With r2SCAN, we obtain for Ni26Pt5AuGe31B in #6 a theoretical E_gap of 0.00 eV.